r2SCAN run on NaAlSi (space group No. 129) finished: bulk elastic modulus = 44 GPa
r2SCAN run on Co₁₃Ga₃ (space group No. 38) finished: bulk elastic modulus = 185 GPa
r2SCAN+U run on Na₃FeO₃ (space group No. 14) finished: bulk elastic modulus = 67 GPa
r2SCAN run on Li2S2O7 (space group Pnma) finished: bulk elastic modulus = 39 GPa
r2SCAN run on Zr₂IrAu (space group No. 38) finished: bulk elastic modulus = 165 GPa
r2SCAN run on K₂Cu(SO₄)₂·6H₂O (space group No. 14) finished: bulk elastic modulus = 27 GPa
r2SCAN run on Co₄Ni₇Pt (space group No. 2) finished: bulk elastic modulus = 222 GPa
r2SCAN run on MnPt₇Ge₂ (space group No. 139) finished: bulk elastic modulus = 207 GPa